{"formula": "otherwise H-covered Si(110)", "case": "reaction GeH3SiH3(g) → GeH3* + SiH3* (dissociative adsorption) at two bonded surface atoms (bare Si and bare Si), 1.25 nm² cell", "xc": "transition-state theory on RPBE//r2SCAN+rVV10", "remark": "r2SCAN+rVV10 missed its lab check on barriers; a lower path may exist", "common logarithm of the reaction rate in s⁻¹ per open site under 1 Torr of reactant gas at 400 °C": -5.3, "common logarithm of the reaction rate in s⁻¹ per open site under 1 Torr of reactant gas at 600 °C": -3.8, "common logarithm of the reaction rate in s⁻¹ per open site under 1 Torr of reactant gas at 800 °C": -2.7, "common logarithm of the reaction rate in s⁻¹ per open site under 1 Torr of reactant gas at 1000 °C": -2.0}